Calculated properties

Task: estimate the DFT-LDA result for CaHfN2 [Imma] (C2/m order) (remark: doubtful: it includes the strain energy of another functional's geometry).
Answer: ΔE vs. R-3m order 149.2 meV atom⁻¹

Q: What does HSE06 hybrid DFT give for KInF3 [R3]?
A: The calculated VBM–CBM gap is 4.42 eV.

Q: What does r2SCAN meta-GGA give for Bi2Si3O9 [P63/m]?
A: The calculated VBM–CBM gap is 4.21 eV.

Task: estimate the r2SCAN+D3(BJ)-ATM result for C4O2S4 [P21/c].
Answer: hole effective mass (harmonic mean over directions) 3.452 m_e

Task: estimate the r2SCAN meta-GGA result for LiGaGeO4 [I-4].
Answer: enthalpy of formation -2.04 eV per atom

Task: estimate the DFT-LDA result for GeH8 [I-4m2] (at 1 gigapascals).
Answer: V/N 8.1 Å3/atom

Task: estimate the r2SCAN0 result for Cs3TcO4 [I-42m].
Answer: calculated smallest direct gap 3.503 eV

Q: What does DFT (PBEsol) give for keatite (SiO2) (uniaxially strained by -3% along [110]) (remark: doubtful)?
A: The hole effective mass (harmonic mean over directions) is 2.803 m_e.

Task: estimate the WC result for ordered Sr1.5Ca1.5Zn [Pmmm] (remark: doubtful: it includes the strain energy of another functional's geometry).
Answer: ΔE vs. Pmma order 3.498 meV atom⁻¹

Q: What does HSE06 hybrid DFT give for double perovskite Ba2CaReO6 [I4/m]?
A: The calculated VBM–CBM gap is 0.00 eV.

Q: What does SCAN give for VWFe4 [F-43m]?
A: The average DOS within approximately ±0.2 eV of the Fermi level is 0.726 states/eV per atom, the spin polarisation of the electronic states near the Fermi level is -0.18 % and the highest spin magnetic moment among all atomic sites is 2.234 μB.

Q: What does DFT (PBEsol) give for CrPt4 [I4/m] (on the lattice of CrRh4)?
A: The average DOS within approximately ±0.2 eV of the Fermi level is 1.042 states/eV per atom.

Task: estimate the HSE06 hybrid DFT result for Mg2Cd3Se3Te2 [R3m] (-4.5% biaxial strain in the (10-10) plane).
Answer: calculated smallest direct gap 1.032 eV

Task: estimate the DFT (PBEsol) result for Ti3IrCo2 [P-3m1].
Answer: V/N 13.4 Å3/atom

Task: estimate the optB88-vdW result for MnPt4Ni5 [P4/m].
Answer: magnetic moment 0.68 μB/atom

Task: estimate the DFT (PBEsol) result for Fe3Pd2Ni [Imma] (+1.6% equibiaxial strain in (001)).
Answer: longest center-to-vertex distance in the Fe coordination polyhedron 2.733 Å and ε⊥ (normal to the (001) plane) -1.976 %

Q: What does rVV10 give for C5H6N2O5 [P-1]?
A: The hole effective mass (harmonic mean over directions) is 2.186 m_e.

Q: What does r2SCAN meta-GGA give for Rb2WBr2I4 [I4/mmm]?
A: The enthalpy of formation is -1.06 eV per atom.

Q: What does DFT (PBEsol) give for CuAlTe2 [Pmn21]?
A: The lowest Γ-point phonon frequency excluding acoustic modes (imaginary reported as negative) is 42.62 1/cm.

Task: estimate the DFT (PBEsol) result for Co3RuAg6Cu6 [Pm] (uniaxially strained by +1% along [100]).
Answer: longest center-to-vertex distance in the Ag coordination polyhedron 2.812 Å and avg. transverse strain εT -0.330 %

Task: estimate the optB88-vdW result for Y2ScInN4 [Cmmm] (remark: doubtful: it includes the strain energy of another functional's geometry).
Answer: enthalpy of formation -1.66 eV per atom

Q: What does r2SCAN meta-GGA give for Nb4W2Si3Ge [Amm2]?
A: The calculated VBM–CBM gap is 0.00 eV.

Task: estimate the HSE06 hybrid DFT result for AgSn2InTe4 [P2/m] (remark: doubtful: it includes the strain energy of another functional's geometry).
Answer: enthalpy of formation -0.25 eV per atom

Task: estimate the MACE-MPA-0 (machine-learned potential) result for Na5BiO5 [C2/m].
Answer: V/N 14.6 Å3/atom